{"formula": "c-BN", "case": "H interstitial complexed with a vacancy on the N sublattice (H(i)–V(N)), trigonal C_3v center, charge q = 0", "xc": "HSE06 at r²SCAN's lattice", "H–B bond length at the defect [Å]": 1.109}